RPBE at r2SCAN's lattice gives B(C)-S(C) in 4H-SiC (4H structure, net charge 0, near-Cs geometry, strictly C1) an interatomic distance d_B–Si from the defect B, averaged over 4 adjacent Si atoms of 1.901 Å.